monoclinic CaCrNpO6 (C2/c) by r2SCAN → electron mass (along b) 4.8 m_e, electron mass (at 25° from the normal to the bc plane) 7.9 m_e, electron mass (at 3° from [10−1]) 29 m_e
La2NiGe3 (Pmm2) by r2SCAN → interband ε2 (0.5 eV) 33, interband ε2 (0.75 eV) 37, interband ε2 (1 eV) 29, interband ε2 (1.25 eV) 31, interband ε2 (1.5 eV) 24, interband ε2 (2 eV) 17
rhombohedral CaFeSn(PO4)3 (R3c) by r2SCAN+U → largest spin moment within a sphere 4.05 μB, mean spin splitting in the top 1 eV of filled states 0.009 eV, mean spin splitting in the bottom 1 eV of empty states 0.001 eV, best other order less best altermagnet 5.7 meV per magnetic atom
triclinic PtSi3As2 (P1) by r2SCAN → elastic constant (C45) -7.7 GPa, elastic constant (C46) -20.5 GPa, elastic constant (C56) 5.2 GPa